compound; system; method; pairing energy (energy cost of separating the pair) for N_O^+2 + V_O^+2 ⇌ (N_O–V_O)^+4 [eV]; pairing energy (energy cost of separating the pair) for N_O^+1 + V_O^+2 ⇌ (N_O–V_O)^+3 [eV]; pairing energy (energy cost of separating the pair) for N_O^-1 + V_O^+2 ⇌ (N_O–V_O)^+1 [eV]; pairing energy (energy cost of separating the pair) for N_O^-1 + V_O^+1 ⇌ (N_O–V_O)^0 [eV]; pairing energy (energy cost of separating the pair) for N_O^-1 + V_O^0 ⇌ (N_O–V_O)^-1 [eV]; pairing energy (energy cost of separating the pair) for N_O^-1 + V_O^-1 ⇌ (N_O–V_O)^-2 [eV]
m-hafnia; complex formed by a N substitutional on O and an O vacancy; r2SCAN meta-GGA; -0.38; 0.21; 0.94; 0.54; 0.15; -0.12